Calculated properties

formula  symmetry  system  method  work function [eV]
ZrTi7N4  Amm2  (010) surface, 7.0 Å film  PBE  3.56